DFT results

## Pt<sub>13</sub>Fe<sub>3</sub> (Amm2, no. 38), neutral Pt vacancy (site 4 of 7), 32-atom supercell, Fe-rich conditions
PBEsol results
energy of formation: 1.07 eV

## SiGe (P2<sub>1</sub>/m, no. 11), neutral Si vacancy (next to 2 Ge and 2 Si), 48-atom supercell, Ge-rich conditions
HSE06 results
remark: doubtful: it includes the strain energy of another functional's geometry
energy of formation: 3.21 eV

## MoNbTa<sub>2</sub>Se<sub>8</sub> (P-6m2, no. 187), neutral Se vacancy (site 1 of 4), vs. pure elements, 36 atoms/cell
r2SCAN+rVV10 results
energy of formation: 3.51 eV

## AlIn<sub>2</sub>P<sub>3</sub> (P2<sub>1</sub>, no. 4), neutral Al vacancy, vs. pure elements, 24 atoms/cell
PET-OMat-S (machine-learned potential) results
energy of formation: 3.92 eV

## Zn<sub>7</sub>Rh (Fm-3m, no. 225), neutral Zn vacancy (next to 2 Rh and 10 Zn), 32-atom supercell, Rh-rich conditions
r2SCAN+D3(BJ)-ATM results
energy of formation: 0.64 eV

## VTi<sub>3</sub>C<sub>3</sub> (Cmcm, no. 63), neutral Ti vacancy (site 2 of 2), vs. pure elements, 28 atoms/cell
r²SCAN results
energy of formation: 7.10 eV

## Na<sub>4</sub>KI<sub>5</sub> (Immm, no. 71), neutral I vacancy (site 2 of 3), vs. pure elements, 30 atoms/cell
PBEsol results
energy of formation: 3.63 eV

## FeRuMgP<sub>2</sub> (I-4m2, no. 119), neutral Ru vacancy, vs. pure elements, 25 atoms/cell
PET-OMat-S (machine-learned potential) results
energy of formation: 1.22 eV